Computed values

crystal & symmetry & system & theory & remark & result \\
\hline
CdAlTlTe4 & I-4 & - & LAK & doubtful: it includes the strain energy of another functional's geometry & formation energy -0.4 eV per atom \\
Ce4AuCdCu2 & Pmmm & - & GGA-PBE & - & volume 23 Å³ per atom \\
RbLaSn2O6 & P4/mmm & +1.5% (100) biaxial strain, out-of-plane dimension fixed & GGA-PBEsol & - & mean distance to the nearest neighbour 2.217 Å; shortest distance from Rb to its first shell of neighbours 2.899 Å; longest distance from Rb to its first shell of neighbours 3.157 Å \\
TlBi & Pm-3m & - & PET-MAD-S 1.6 (machine-learned potential) & - & volume 31 Å³ per atom \\